First-principles data

HCOO adsorbed on Mo(110) precovered with 1.1 PhMe per nm², 1.75 nm² cell by rev-vdW-DF2 → shortest O–Mo bond length between adsorbate and surface 2.15 Å, shortest C–Mo bond length between adsorbate and surface 2.24 Å, d(O–C) in the adsorbate 1.38 Å, d(C–H) in the adsorbate 1.10 Å
adsorbed titanium atom on freestanding single-layer WS2 (2H phase) under a biaxial tensile strain of 2% by HSE06 (remark: not checked against measurements) → binding energy of the free neutral atom to the sheet (positive if bound) 1.97 eV
TiSi2 (Cmcm, no. 63), point defect Ge(Ti) by optB86b-vdW on r²SCAN geometries (remark: not checked against measurements) → Ge impurity formation energy, referenced to bulk Ge and bulk Ti 4.72 eV
bare TiN(100), one impact of a neutral 25 eV Ar atom, incident along the normal, aimed at a point 0.1 Å from the highest atom, which is N, on a line that passes 0.10 Å from N at the top and 0.10 Å from Ti 2.2 Å below the top, slab at 0 K, depths below the host's highest atom, negative above it by r²SCAN molecular dynamics (remark: one trajectory, not a mean) → instantaneous separation r between the projectile and its nearest neighbour at 54.3 fs 2.35 Å, instantaneous separation r between the projectile and its nearest neighbour at 70.4 fs 2.72 Å, instantaneous separation r between the projectile and its nearest neighbour at 83.9 fs 3.04 Å, instantaneous separation r between the projectile and its nearest neighbour at 97.6 fs 3.39 Å, instantaneous separation r between the projectile and its nearest neighbour at 124 fs 3.72 Å, instantaneous separation r between the projectile and its nearest neighbour at 138.6 fs 3.78 Å
a-InGaZnO4 (6.9 OH/nm²), band of the bend of OH bonded to Ga (2 modes per cell) at the reacting site before the step O-H* + O-SiH2(NHtBu)* → (O)2SiH2* + tBuNH2 (earlier: SiH2(NHtBu)2 binds at O-H and loses NHtBu as tBuNH2), 1.2 nm² surface cell by PBEsol (remark: such values missed their lab check in r2SCAN+rVV10; one small patch, and a learned potential made the glass) → mean harmonic wavenumber weighted by IR intensity 823 1/cm
c-SrTiO3:F (Pm-3m) with F_O on 2.08% of O sites, 1.0×10²¹ cm⁻³, periodically repeated neutral dopants, lattice constants fixed at the undoped r2SCAN values, no SOC by r²SCAN (remark: the same calculation in HSE06 missed its lab check; forms that distort the whole host were lower) → calculated electron-induced band gap change in the pristine host (jellium model, equal carrier density) 0.088 eV, conductivity effective mass of the undoped host with an equal electron concentration in jellium 0.740 mₑ, unscreened plasma energy ħω_p of the undoped host at the same electron density in jellium 1.40 eV
SiO2(101) (α-cristobalite, 4.9 single silanols/nm²), reaction O-Pd(acac)* + HCOOH → O-Pd(O2CH)* + Hacac (co-reactant's ligand exchange; following O-H* + Pd(acac)2 → O-Pd(acac)* + Hacac; the grafted Pd is bonded to one O and one OH of the surface), cell area 1.63 nm² by transition-state theory on HSE06-D3(BJ)//r²SCAN+rVV10 with a ωB97M-V cluster correction (remark: r2SCAN+rVV10 missed its lab check on barriers; the products lie above the transition state) → log10 of the pseudo-first-order rate constant (s⁻¹) for reaction of a free site with the gas at 1 Torr and 100 °C -5.3, log10 of the pseudo-first-order rate constant (s⁻¹) for reaction of a free site with the gas at 1 Torr and 200 °C -4.0, log10 of the pseudo-first-order rate constant (s⁻¹) for reaction of a free site with the gas at 1 Torr and 300 °C -3.1, log10 of the pseudo-first-order rate constant (s⁻¹) for reaction of a free site with the gas at 1 Torr and 400 °C -2.5, log10 of the rate constant (s⁻¹) for reaction from the adsorbed state at 100 °C -4.3, log10 of the rate constant (s⁻¹) for reaction from the adsorbed state at 200 °C -0.7
CO adsorbed on Si-terminated MnP-structured RhSi(011) (b < a < c) precovered with 15.2 Si nm⁻², supercell area of 1.58 nm² by rev-vdW-DF2 (remark: this method missed its lab check on clean surfaces; the surface itself rearranges) → binding energy to the surface (negative if bound) -0.79 eV, change in adsorption energy relative to the clean surface (positive = weaker binding) 0.49 eV
diamond-cubic Ge (Fd-3m, no. 227), point defect Co(i), at the measured lattice, charge +1, spin 1, about Td symmetry, nucleus: Co with 10 Ge at 2.52 to 2.85 Å, part of the defect and with the most spin by PBEsol on HSE06 geometries (remark: transition-metal guests' couplings missed their lab check; the orbital term is left out, and may be large) → A_iso(⁵⁹Co) -89.8 MHz, anisotropic ⁵⁹Co hyperfine parameter b (A∥ = a + 2b) 0.00 MHz
wurtzite Al0.67Sc0.33N(0001) film sandwiched between two Mo(110) electrodes under short-circuit boundary conditions, 8 cation planes thick, ordered alloy with zigzag chains of the rarer cation, bcc Mo strained to fit the film, abrupt single-domain model, with Al in place of the metal of the electrode's first plane at its top interface by TASK on r²SCAN+rVV10 geometries (remark: not checked against measurements; an electrode reconstructed; such voltages were far off in lab checks, mostly with the wrong sign) → built-in voltage Vbi (top minus bottom electron barrier, D = 0) -0.19 V
Ir(C2H4)2(ads) on Ir(100) by rev-vdW-DF2 (remark: a bond is so stretched that an adsorbate may be little more than its pieces) → Bader charge on the adsorbate (net) -0.03 e, Δφ on adsorption at 1.19 nm² per adsorbate -1.05 eV, highest harmonic wavenumber of the adsorbate 3103 1/cm
1L-WSe2, one impact of a neutral 15 eV Ar atom, incident normally, aim point 0.1 Å from the uppermost atom, Se, path passing top-level Se at 0.10 Å and W 1.7 Å below the top at 1.81 Å, slab at 0 K, depth is distance below the host's highest atom, negative above it by r²SCAN molecular dynamics (remark: one trajectory, not a mean) → rise in potential energy 68.4 fs into the simulation 7.32 eV, rise in potential energy 86.9 fs into the simulation 4.33 eV, rise in potential energy 105.4 fs into the simulation 6.71 eV, rise in potential energy 151.3 fs into the simulation 9.97 eV, rise in potential energy 662.5 fs into the simulation 7.03 eV
intralayer interstitial Fe in free-standing monolayer PtSe2 (1T phase) by r²SCAN+rVV10 (remark: such values missed their lab check) → (+/0) level relative to the valence band maximum 0.31 eV, (+/0) level's depth below the conduction band minimum 1.26 eV, (+1/0) transition level referenced to vacuum -5.64 eV, (0/-) level relative to the valence band maximum 1.35 eV, (0/-) level's depth below the conduction band minimum 0.22 eV, (0/-1) transition level referenced to vacuum -4.60 eV
aqueous oxidation of the Si-Si bond of SiH(OSiH3)(SiH3)-SiH3 (a cluster model of silicon's native oxide) by ClO⁻, 3 further explicit waters, etchant at 1 mol/L, a second alternative to the lowest path found, multistep oxidation by r²SCAN-D4/SMD//B3LYP-D4 (remark: this method missed its lab check; only the oxidant's O transfer was searched, and its Cl transfer may be much faster) → largest free energy barrier at 25 °C measured from the reactants or any preceding minimum 42.1 kJ/mol
alpha-Al2O3 (R-3c), Cl on O's site next to Hf on Al's site, charge +1, spin 1/2, about C1 symmetry, nucleus: Hf with 5 O at 2.00 to 2.22 Å and 1 Cl at 2.37 Å, part of the defect and with the most spin by PBEsol on HSE06 geometries (remark: hardly checked against measurements for such a metal; the orbital term is left out, and may be large; the isotropic part lacks core polarization) → isotropic hyperfine coupling constant of ¹⁷⁷Hf -19.2 MHz, ¹⁷⁷Hf anisotropic hyperfine parameter b (A∥ = a + 2b) -18.3 MHz
wurtzite AlN (P63mc), O on N's site next to Zr on Al's site, charge -2, C1 symmetry by PBEsol at r²SCAN's lattice → interatomic distance d_O–Al from the defect O, averaged over 2 adjacent Al atoms 1.833 Å